a Ga vacancy with added 2 H near the interface of amorphous SiO2 on amorphous InGaZnO4 (model 2) (2.4 Å from interface 1 on the amorphous InGaZnO4 side) was studied in HISS (remark: one site in one model; includes a wider rearrangement of the stack; not checked against measurements), where its −ΔE for the capture of 2 free H atoms, EF at the VBM of a-InGaZnO4 equals 11.56 eV.